Computed values

tetragonal Na2BaSrAs2 [P-4m2] by N12 => ΔHf -0.6 eV/atom
Ga6PAs3Sb2 [P3m1] by PBEsol => ΔHf -0.2 eV/atom
cubic InNiSn [F-43m] by r2SCAN+rVV10 => ΔHf -0.2 eV/atom
rhombohedral CaMgPtGaO6 [R3] by LDA => ΔHf -2.1 eV/atom
triclinic AlPOTe3 [P1] by r2SCAN => ΔHf -0.6 eV/atom
tetragonal Pb3S2Se [P4/mmm] by r2SCAN => ΔHf -0.7 eV/atom
tetragonal Ca2AgIn [P4/mmm] by HSE06 => ΔHf -0.4 eV/atom
tetragonal Fe2RuAl3 [P4/mmm] by HSE06 (remark: doubtful: it relaxed to a cell whose proportions differ from the given one's by over 8%) => ΔHf -0.4 eV/atom
cubic Hf3TaO [Pm-3m] by HSE06 => ΔHf -1.0 eV/atom
rhombohedral Sr2PdCu [R3m] by MS0 => ΔHf -0.3 eV/atom
InGaAlBSb4 [I-4] by r2SCAN => ΔHf 0.0 eV/atom
NbRu4Mo [P-6m2] by HSE06 (remark: doubtful: it includes the strain energy of another functional's geometry) => ΔHf -0.1 eV/atom